Calculated properties

Formula; Symmetry; Case; Method; Result
ordered Hf0.5Zr1.5NiGeSi; Cm; at p = 2.5 GPa; r2SCAN meta-GGA; "longest distance from Zr to its first shell of neighbours 3.414 Å; change in volume -1.509 %"
HfZrB; P2/m; +1.6% biaxial strain in the (001) plane; r2SCAN meta-GGA; "longest distance from Zr to its first shell of neighbours 3.278 Å; strain normal to the (001) plane -0.841 %"
TiZrHf4S2Se10; P1; -; r²SCAN+D3(BJ); longest distance from Zr to its first shell of neighbours 2.688 Å
ZrSeTe; C2/m; +1.6% uniaxial strain along [010]; r²SCAN+D3(BJ); "longest distance from Zr to its first shell of neighbours 2.928 Å; mean transverse strain -0.318 %"
MoZrSi; Pnma; +0.75% equibiaxial strain in (001); r2SCAN meta-GGA; "longest distance from Zr to its first shell of neighbours 3.093 Å; strain normal to the (001) plane -0.453 %"
ZrPbO3; Amm2; -; HSE06 hybrid DFT; longest distance from Zr to its first shell of neighbours 2.217 Å
Mo2TaZrS8; Pmm2; -; r²SCAN+rVV10; longest distance from Zr to its first shell of neighbours 2.595 Å
ZrSPo; Pnma; +1% uniaxial deformation along [100]; r²SCAN+D3(BJ); "longest distance from Zr to its first shell of neighbours 2.549 Å; mean transverse strain -0.179 %"
ZrSe3; Cmcm; at p = 2 GPa; r²SCAN+D3(BJ); "longest distance from Zr to its first shell of neighbours 2.840 Å; change in volume -4.808 %"
CuCo3Zr8; C222; -1% equibiaxial strain in (010); r2SCAN meta-GGA; "longest distance from Zr to its first shell of neighbours 3.474 Å; strain normal to the (010) plane 1.419 %"
Pb3ZrTi2O9; Pm; +0.8% uniaxial strain along [001]; r2SCAN meta-GGA; "longest distance from Zr to its first shell of neighbours 2.423 Å; mean transverse strain -0.188 %"
Ti3Zr3N; P1; at p = 1.5 GPa; r2SCAN meta-GGA; "longest distance from Zr to its first shell of neighbours 2.252 Å; change in volume -1.212 %"
Co2Zr3Sc2; C2/m; at p = 3 GPa; r2SCAN meta-GGA; "longest distance from Zr to its first shell of neighbours 2.749 Å; change in volume -2.939 %"